Calculated properties

Calculations on Pb_{Sr} in SrH2O2 (Pnma) (site fraction 1/8) with rSCAN (remark: doubtful: it includes the strain energy of another functional's geometry) yield a substitution energy E_sub of 4.36 eV.
Calculations on Mg_{Hg} in Hg2Rh (P4/mmm) (site fraction 1/16) with DFT-HSE06 yield a substitution energy E_sub of -0.75 eV.
Calculations on Zr substituting for Pu in PuH2 (Fm-3m) (1 in 8) with DFT-PBEsol (remark: not the ground state) yield a substitution energy E_sub of -0.59 eV.
Calculations on Sn_{In} (site 3 of 5) in In5P2Sb3 (Cm) (site fraction 1/15) with DFT-r2SCAN (remark: doubtful) yield a substitution energy E_sub of 0.97 eV.
With MACE-MPA-0 (machine-learned potential), we obtain for Rh_{Ru} in layered perovskite distrontium ruthenate (site fraction 1/5) a substitution energy E_sub of 0.65 eV.
With MACE-MPA-0 (machine-learned potential), we obtain for Pt substituting for Cu in VAu6Cu (Pmmm) (1 in 4) a substitution energy E_sub of 0.07 eV.
With DFT-PBEsol, we obtain for In substituting for Cd (site 2 of 2) in Cd2ZnSe3 (P3m1) (1 in 8) a substitution energy E_sub of 0.78 eV.
Calculations on In substituting for Au (12-fold site) in Sr2Pd5Au5 (Pmmm) (1 in 10) with DFT-HSE06 yield a substitution energy E_sub of -0.67 eV.
Calculations on Mo_{Nb} in lithium niobite (R3m) (site fraction 1/13) with SOGGA (remark: doubtful: it includes the strain energy of another functional's geometry) yield a substitution energy E_sub of 3.05 eV.
Calculations on Ga_{Au} in AuTi3H3 (Pm-3n) (site fraction 1/4) with DFT-HSE06 yield a substitution energy E_sub of 0.28 eV.
Calculations on I_{Se} (next to 1 Hg and 3 Mg) in HgMgSe2 (Pmn2_1) (site fraction 1/16) with r2SCAN+SOC (remark: doubtful: it includes the strain energy of another functional's geometry) yield a substitution energy E_sub of 0.95 eV.
Calculations on Ti substituting for Nb in A15 Nb3Sn (Pm-3n) (1 in 24) with DFT-PBEsol (remark: doubtful: the cells may differ in a second way, such as a distortion that only some of them made, so their differences needn't come from the stated change) yield a substitution energy E_sub of -0.15 eV.
With DFT-PBEsol, we obtain for Ag_{Pd} (next to 2 Mg and 10 Pd) in Pd5Mg (R32) (site fraction 1/20) a substitution energy E_sub of 0.06 eV.
Calculations on Se_{O} in Al2Sc6O (Fm-3m) (site fraction 1/4) with MACE-MPA-0 (machine-learned potential) yield a substitution energy E_sub of 5.34 eV.
With r2SCAN+rVV10, we obtain for Cd_{Sc} (site 2 of 4) in Sc4Sr3O9 (R3) (site fraction 1/8) (remark: doubtful: it includes the strain energy of another functional's geometry) a substitution energy E_sub of 8.18 eV.
With r2SCAN+rVV10, we obtain for Al_{Si} in In6ZnSiN8 (P-42m) (site fraction 1/4) (remark: doubtful: it includes the strain energy of another functional's geometry) a substitution energy E_sub of 0.82 eV.